First-principles data

Task: estimate the harmonic transition-state theory on rev-vdW-DF2 result for the reaction SiHCl* → SiH* + Cl* on Si-terminated tetragonal MoSi2(112) (remark: this method missed its lab check on barriers; the surface itself rearranges).
Answer: log10 of the reverse rate constant in s⁻¹ at 300 °C, per site at unit coverages 7.2

Task: estimate the r2SCAN+rVV10 result for the reaction AlH3(NMe3) → AlH3* + NMe3* (AlH3(NMe3) = trihydrido(trimethylamine)aluminium) on clean Cu(111) surface (supercell area of 0.88 nm²) (remark: not checked against measurements).
Answer: ΔE, separated reactants → adsorbed products, annealed surface -1.72 eV

Q: What does r2SCAN on HSE06 geometries give for the Sn vacancy neighboring an interstitial H atom in tetragonal rutile stannic oxide (charge -2, spin 1/2, about C1 symmetry, nucleus: Sn with 6 O at 1.95 to 2.09 Å, 4.74 Å from the atom with the most spin)?
A: The integrated spin magnetization in the atom's Voronoi volume is 0.000 electrons.

Task: estimate the rev-vdW-DF2 result for the H adatom on Cp-covered Ru(10-15) (2.4 Cp nm⁻²) (A = 1.69 nm²) (remark: this method missed its lab check on clean surfaces; the search may have missed a lower arrangement of the layer).
Answer: formation energy E_f with respect to gaseous H₂ -0.59 eV

Task: estimate the rev-vdW-DF2 result for the reaction TiCpCl3* → TiCpCl2* + Cl* on Si-terminated C54-TiSi2(111) (remark: this method missed its lab check).
Answer: energy barrier for the surface reaction from the adsorbed initial state 0.39 eV and transition-state energy referenced to the vapor-phase reactant -0.20 eV

Task: estimate the r2SCAN+rVV10 result for a shorted BaTiO₃ FeCAP (P4mm phase, (001) orientation) with SrO-terminated SrRuO₃(001) on both sides (17 cation planes thick, ending in TiO2, cubic perovskite SrRuO3 strained to fit the film, abrupt single-domain model, with Zr in place of all the outermost cations at its top interface, polarized away from the top interface, planes counted from the interface that the polarization points away from) (remark: not checked against measurements).
Answer: polar cation–anion off-centring along the film normal in cation layer 7 0.11 Å, polar cation–anion off-centring along the film normal in cation layer 8 0.09 Å, polar cation–anion off-centring along the film normal in cation layer 9 0.11 Å, polar cation–anion off-centring along the film normal in cation layer 10 0.09 Å, polar cation–anion off-centring along the film normal in cation layer 11 0.11 Å and polar cation–anion off-centring along the film normal in cation layer 12 0.09 Å

Q: What does BEEF-vdW on rescaled rev-vdW-DF2 geometries give for subsurface H_i beneath Co/Si-terminated CoSi(100) (least strongly bound atom of the H adlayer (10.3 nm⁻², 8 per cell), lowest-energy site at a depth of 2.15 to 4.3 Å, other adatoms remaining on the surface) (remark: the same calculation in rev-vdW-DF2 missed its lab check on pure metals; metastable, as a structure with two adatoms bonded lies lower; reference state: metastable, as a structure with two adatoms bonded lies lower)?
A: The ΔE vs. H(ads) is 1.07 eV.

Q: What does DFT-r2SCAN give for an In atom (neighbours O at 2.07, 2.09, 2.18, 2.21 and 2.28 Å; nearest metal Zn at 3.08 Å; 5.03 Å from the defect) at an O vacancy (charge +1; the missing O was bonded to 3 In and 2 Zn; nearest metals Zn at 1.8 Å, In at 2.2 Å, In at 2.4 Å, Zn at 2.5 Å and In at 2.7 Å) in non-crystalline In-Zn oxide of metal composition In:Zn = 1:2 (remark: not checked against measurements; a learned potential made the glass; it may ionize in a larger cell; this method's Ga and In couplings were 30 to 70% too small in two measured radicals; the isotropic part lacks core polarization; this form is never the stable one in HSE06)?
A: The isotropic hyperfine constant A_iso of ¹¹⁵In is 44.9 MHz, the smallest-magnitude principal value of the ¹¹⁵In hyperfine tensor is 44.4 MHz, the A_mid(¹¹⁵In) (hyperfine principal value of intermediate magnitude) is 44.6 MHz and the ¹¹⁵In hyperfine coupling tensor principal component (largest in magnitude) is 45.8 MHz.

Task: estimate the scalar-relativistic LDA result for the isolated neutral Na–Sn diatomic system (lowest electronic state found, relative to the separated-atom limit) (remark: not checked against measurements; the basis may hold a barely bound electron too tightly).
Answer: interaction potential at an internuclear distance of 0.2 Å 9909.5 eV

Q: What does HSE06+rVV10 on r2SCAN+rVV10 geometries give for single In atom on freestanding graphene with a divacancy reconstructed into three pentagons and three heptagons (remark: the same calculation in r2SCAN+rVV10 missed its lab check)?
A: The binding strength at the deepest site, measured from the isolated atom (positive if bound) is 2.45 eV, the ETS − E_free atom for penetration through the sheet is 4.88 eV, the energy relative to an adatom on the pristine sheet at its deepest site is -1.51 eV and the transition-state energy for passing through the sheet, relative to an adatom on the pristine sheet is 5.82 eV.

Task: estimate the ωB97M-V//ωB97X-D3(BJ) result for the gas-phase ion-pair formation e⁻ + CrO2HEt → CrO2H⁻ + C2H5⁺ + e⁻ (remark: not checked against measurements; unsure, as CCSD(T) disagrees; the double hybrid and the other functionals disagree).
Answer: thermodynamic threshold (T = 0 K) 7.00 eV

Q: What does rev-vdW-DF2 give for the reaction cyclo[C(CH2CH3)(Si)CHCHCHCH]* → (EtCp)* + Si* on Si-terminated NiSi2(111) (remark: not checked against measurements)?
A: The ΔE_rxn (species adsorbed separately) is -0.29 eV.